First-principles data

* MgSiAs$_{2}$ (R$\bar{3}$m), neutral missing Mg atom, supercell size: 52 atoms, reference: pure elements: SevenNet-0 (machine-learned potential) defect formation energy 0.7 eV
* Hf$_{2}$GeSi$_{3}$N$_{8}$ (Pm): DFT (PBEsol) conduction-band effective mass 0.51 m_0
* Li2TaNbO6 (R3), neutral Li-on-Nb antisite, 40-atom cell, from the pure elements: DFT-LDA defect formation energy 13.6 eV
* Sc3InN4 (I4/mmm): hybrid DFT (HSE06) computed maximum gap around the Fermi energy 1.600 eV, computed energy gap between occupied and unoccupied states 1.600 eV
* W2Mo2Se6TeS, sheet: DFT (PBE) (remark: doubtful) ionization energy 5.2 eV
* HgCuLiI$_{4}$ (P222): PET-OMat-S (machine-learned potential) bulk modulus K 14 GPa
* InAl$_{5}$N$_{6}$ (C2/m): hybrid DFT (HSE06) computed energy gap 4.7 eV
* Ru (Fm$\bar{3}$m): DFT (PBE) D(E) averaged from about 0.4 eV below to about 0.4 eV above E$_{F}$ 1.127 states/eV per atom, Voigt–Reuss–Hill shear modulus 183.8 GPa, modulus of elasticity (Hill average) 459.8 GPa, elastic constant C$_{11}$ 467.0 GPa, elastic constant C$_{12}$ 228.2 GPa, elastic constant C$_{44}$ 245.3 GPa [expt.: Ru (P63/mmc): shear modulus 172 GPa, Young's modulus 414 GPa (static)]
* orthorhombic tridymite (SiO2) (C2221), (110) surface, 13.1 Å film: HSE06@PBE CBM depth below vacuum 4.2 eV [expt.: SiO2 (phase not stated): electron affinity 0.9 eV]
* Ge2CSi3N8 (Pm): DFT (PBEsol) (remark: doubtful: the cell and its end members may not have kept one structure) enthalpy of mixing ΔH$_{mix}$ from the Pm end members Ge$_{3}$Si$_{3}$N$_{8}$ and C$_{3}$Si$_{3}$N$_{8}$ -5.187 meV/atom
* FeTeO$_{4}$F (C2/c): DFT (r2SCAN) (remark: not the ground state) net spin moment 0.7 Bohr magnetons per atom
* InAs (Imm2), neutral missing As atom, biaxial ε$_{∥}$ = +2.25% on (110), 32 atoms/cell: hybrid DFT (HSE06) computed maximum gap around the Fermi energy 0.503 eV, computed energy gap between occupied and unoccupied states 0.000 eV, highest spin moment of any atom 0.041 μ_B [expt.: undoped InAs (F-43m): band gap 0.35 eV (bulk)]